Calculated properties

Compound	Case	Method	Remark	log10 of the rate per vacant site in s⁻¹ for barrier crossing from the gas phase, 1 Torr and 25 °C	log10 of the rate per vacant site in s⁻¹ for barrier crossing from the gas phase, 1 Torr and 250 °C	log10 of the rate per vacant site in s⁻¹ for barrier crossing from the gas phase, 1 Torr and 600 °C	log10(k/s⁻¹) from the adsorbed state at 25 °C	log10(k/s⁻¹) from the adsorbed state at 250 °C
Si(100)-(2×1), with one H on each dimer atom	etch step (*Ge)(*Si)(*SiH)SiH + HCl(g) → (*Ge)(*SiH)SiHCl + *SiH (HCl breaking the Si-Si back bond; Ge in place of one of the site's Si neighbours), 1.18 nm² cell	transition-state theory on ωB97M-V//r2SCAN+rVV10	r2SCAN+rVV10 missed its lab check on barriers; a higher saddle may lie on the way; other bonds change too	-23.6	-12.1	-5.8	-17.3	-4.7